First-principles data

Calculations on the (111) ScVO3 surface (Ibca) (on: cation) with r²SCAN+U yield a ΔE_ads(CO) at a metal/metalloid cation site of -0.69 eV.

Calculations on the (110) V2IrB2 surface (Pnnm) with r²SCAN yield a vacuum work function of 4.41 eV.

With PET-MAD, we obtain for the (11-20) surface of Cu2ZrSn (P63/mmc) a MLIP molecular adsorption energy of H2O (MLIP-relaxed structures) of -1.06 eV.

With r²SCAN, we obtain for the point defect Ca_i in corundum (Al2O3) an intercalation voltage for one added Ca atom of -5.27 V, a volume occupied by a single inserted Ca atom of 30.2 Å3 and a net cell magnetic moment change ΔM for one added Ca atom of 0.00 μ_B.

With r²SCAN+rVV10, we obtain for SnSi2O6 (C2/c) a theoretical density of 4.17 g/cm³, a decomposition energy ΔEd (compound minus competing phases) of 50 meV atom⁻¹ and a cohesive energy of 5.96 eV atom⁻¹.

Calculations on Sr4MnTi3O12 (Im-3m) with r²SCAN yield a magnetic moment of 0.00 Bohr magnetons per atom.

With r²SCAN, we obtain for Dy2InTe (Cmcm) an enthalpy of formation of -1.12 eV atom⁻¹.

Calculations on Na6ScNb3Si6O24 (P1) with r²SCAN yield an atomic volume of 12.8 Å³/atom.